Sc2Pt (space group P-62m) by r²SCAN => average atomic basin volume of scandium from Bader analysis 12.1 Å^3, average atomic basin volume of platinum from Bader analysis 37.1 Å^3
La-Ni-Pt-Sn compound LaNiPtSn2 (space group P4/nmm, tetragonal) by r²SCAN => average atomic basin volume of lanthanum from Bader analysis 22.4 Å^3, average atomic basin volume of nickel from Bader analysis 17.1 Å^3, average atomic basin volume of platinum from Bader analysis 23.7 Å^3, average atomic basin volume of tin from Bader analysis 21.8 Å^3
niobium fluoride (Nb2F5) (space group Im-3m, cubic) by r²SCAN => average atomic basin volume of niobium from Bader analysis 12.1 Å^3, average atomic basin volume of fluorine from Bader analysis 13.5 Å^3
VCo2Ir (space group P4/mmm) by r²SCAN => average atomic basin volume of vanadium from Bader analysis 8.8 Å^3, average atomic basin volume of cobalt from Bader analysis 10.9 Å^3, average atomic basin volume of iridium from Bader analysis 17.4 Å^3
Y-Mg-Rh-Zn compound Y3Mg3Rh2Zn (space group P-62m, hexagonal) by r²SCAN => average atomic basin volume of yttrium from Bader analysis 17.1 Å^3, average atomic basin volume of magnesium from Bader analysis 8.0 Å^3, average atomic basin volume of rhodium from Bader analysis 37.6 Å^3, average atomic basin volume of zinc from Bader analysis 39.3 Å^3
Sc-Ru compound Sc5Ru2 (space group C2/c, monoclinic) by r²SCAN => average atomic basin volume of scandium from Bader analysis 14.1 Å^3, average atomic basin volume of ruthenium from Bader analysis 37.5 Å^3
C5H5CoN7O2 (space group P21/c, monoclinic) by r²SCAN+rVV10 => average atomic basin volume of cobalt from Bader analysis 9.8 Å^3, average atomic basin volume of carbon from Bader analysis 9.4 Å^3, average atomic basin volume of oxygen from Bader analysis 16.5 Å^3, average atomic basin volume of nitrogen from Bader analysis 12.6 Å^3, average atomic basin volume of hydrogen from Bader analysis 4.2 Å^3
PdAl (space group R-3) by r²SCAN => average atomic basin volume of palladium from Bader analysis 22.0 Å^3, average atomic basin volume of aluminum from Bader analysis 6.6 Å^3
S2Cl2 (space group Fdd2, orthorhombic) by r²SCAN+rVV10 => average atomic basin volume of sulfur from Bader analysis 24.1 Å^3, average atomic basin volume of chlorine from Bader analysis 28.8 Å^3
potassium barium ruthenium oxide (K3Ba2RuO6) (space group C2/m, monoclinic) by r²SCAN => average atomic basin volume of potassium from Bader analysis 19.9 Å^3, average atomic basin volume of barium from Bader analysis 24.2 Å^3, average atomic basin volume of ruthenium from Bader analysis 10.6 Å^3, average atomic basin volume of oxygen from Bader analysis 15.5 Å^3
Ba-Mg-Zn-In compound Ba2MgZn4In3 (space group P-4m2, tetragonal) by r²SCAN => average atomic basin volume of barium from Bader analysis 28.4 Å^3, average atomic basin volume of magnesium from Bader analysis 10.2 Å^3, average atomic basin volume of zinc from Bader analysis 24.9 Å^3, average atomic basin volume of indium from Bader analysis 29.7 Å^3
Li2P2Se6 (space group C2/m, monoclinic) by r²SCAN => average atomic basin volume of lithium from Bader analysis 4.3 Å^3, average atomic basin volume of phosphorus from Bader analysis 15.2 Å^3, average atomic basin volume of selenium from Bader analysis 33.8 Å^3
ordered Na2Ba0.25Sr0.75 (space group P3m1, trigonal) by r²SCAN => average atomic basin volume of sodium from Bader analysis 20.7 Å^3, average atomic basin volume of barium from Bader analysis 56.0 Å^3, average atomic basin volume of strontium from Bader analysis 101.2 Å^3
Mo-Cr compound Mo4Cr (space group I4/m, tetragonal) by r²SCAN => average atomic basin volume of molybdenum from Bader analysis 15.8 Å^3, average atomic basin volume of chromium from Bader analysis 12.0 Å^3
SrLaSe2F (space group P4/nmm, tetragonal) by r²SCAN+rVV10 => average atomic basin volume of strontium from Bader analysis 18.2 Å^3, average atomic basin volume of lanthanum from Bader analysis 22.6 Å^3, average atomic basin volume of selenium from Bader analysis 38.3 Å^3, average atomic basin volume of fluorine from Bader analysis 13.9 Å^3
K2PtTeS (space group Imm2, orthorhombic) by r²SCAN+rVV10 => average atomic basin volume of potassium from Bader analysis 21.5 Å^3, average atomic basin volume of platinum from Bader analysis 26.8 Å^3, average atomic basin volume of tellurium from Bader analysis 39.2 Å^3, average atomic basin volume of sulfur from Bader analysis 29.8 Å^3
La5Ge3P (space group P63/mcm, hexagonal) by r²SCAN => average atomic basin volume of lanthanum from Bader analysis 24.8 Å^3, average atomic basin volume of germanium from Bader analysis 37.5 Å^3, average atomic basin volume of phosphorus from Bader analysis 27.0 Å^3
CaIn2F6 (space group C2/c) by r²SCAN => average atomic basin volume of calcium from Bader analysis 11.3 Å^3, average atomic basin volume of indium from Bader analysis 17.4 Å^3, average atomic basin volume of fluorine from Bader analysis 13.7 Å^3
Ca-Gd-Cu-Al compound CaGd2Cu2Al7 (space group R-3m, rhombohedral) by r²SCAN => average atomic basin volume of calcium from Bader analysis 14.0 Å^3, average atomic basin volume of gadolinium from Bader analysis 19.4 Å^3, average atomic basin volume of copper from Bader analysis 22.8 Å^3, average atomic basin volume of aluminum from Bader analysis 18.0 Å^3
CsCl-type EuTe by r²SCAN+rVV10 => average atomic basin volume of europium from Bader analysis 22.0 Å^3, average atomic basin volume of tellurium from Bader analysis 40.5 Å^3
RbH3Cl4 (space group R-3c, rhombohedral) by r²SCAN => average atomic basin volume of rubidium from Bader analysis 28.9 Å^3, average atomic basin volume of hydrogen from Bader analysis 3.3 Å^3, average atomic basin volume of chlorine from Bader analysis 36.1 Å^3
MnGeSe3 (space group P21/m, monoclinic) by r²SCAN+rVV10 => average atomic basin volume of manganese from Bader analysis 10.9 Å^3, average atomic basin volume of germanium from Bader analysis 15.9 Å^3, average atomic basin volume of selenium from Bader analysis 27.3 Å^3
BaI3 (space group P-1) by r²SCAN+rVV10 => average atomic basin volume of barium from Bader analysis 29.2 Å^3, average atomic basin volume of iodine from Bader analysis 50.3 Å^3
CsGdSeS (space group P63mc, hexagonal) by r²SCAN+rVV10 => average atomic basin volume of cesium from Bader analysis 36.2 Å^3, average atomic basin volume of gadolinium from Bader analysis 17.4 Å^3, average atomic basin volume of selenium from Bader analysis 36.5 Å^3, average atomic basin volume of sulfur from Bader analysis 33.2 Å^3
lutetium ruthenium germanide (Lu4Ru7Ge6) (space group Im-3m, cubic) by r²SCAN => average atomic basin volume of lutetium from Bader analysis 13.2 Å^3, average atomic basin volume of ruthenium from Bader analysis 17.9 Å^3, average atomic basin volume of germanium from Bader analysis 16.9 Å^3
manganese zirconium niobium oxide (Mn2ZrNbO8) (space group Cmmm, orthorhombic) by r²SCAN+U => average atomic basin volume of manganese from Bader analysis 7.4 Å^3, average atomic basin volume of zirconium from Bader analysis 9.9 Å^3, average atomic basin volume of niobium from Bader analysis 8.9 Å^3, average atomic basin volume of oxygen from Bader analysis 12.4 Å^3
VFe6Ge (space group P4/mmm) by r²SCAN => average atomic basin volume of vanadium from Bader analysis 10.0 Å^3, average atomic basin volume of iron from Bader analysis 11.9 Å^3, average atomic basin volume of germanium from Bader analysis 14.7 Å^3
barium nickel zirconium sulfide (Ba2NiZrS5) (space group Cmc21, orthorhombic) by r²SCAN+rVV10 => average atomic basin volume of barium from Bader analysis 25.4 Å^3, average atomic basin volume of nickel from Bader analysis 12.5 Å^3, average atomic basin volume of zirconium from Bader analysis 12.9 Å^3, average atomic basin volume of sulfur from Bader analysis 28.7 Å^3
Fe-Ni compound FeNi (space group Pnma, orthorhombic) by r²SCAN => average atomic basin volume of iron from Bader analysis 10.8 Å^3, average atomic basin volume of nickel from Bader analysis 11.8 Å^3
Ce-Pb-Sn compound Ce3PbSn6 (space group Cmmm, orthorhombic) by r²SCAN => average atomic basin volume of cerium from Bader analysis 22.8 Å^3, average atomic basin volume of lead from Bader analysis 27.9 Å^3, average atomic basin volume of tin from Bader analysis 30.5 Å^3
C12H20S6 (space group I41/a) by r²SCAN+rVV10 => average atomic basin volume of carbon from Bader analysis 8.6 Å^3, average atomic basin volume of hydrogen from Bader analysis 7.0 Å^3, average atomic basin volume of sulfur from Bader analysis 23.9 Å^3
sodium strontium gallium arsenide (Na3Sr3GaAs4) (space group P63mc, hexagonal) by r²SCAN+rVV10 => average atomic basin volume of sodium from Bader analysis 11.4 Å^3, average atomic basin volume of strontium from Bader analysis 20.4 Å^3, average atomic basin volume of gallium from Bader analysis 16.1 Å^3, average atomic basin volume of arsenic from Bader analysis 46.2 Å^3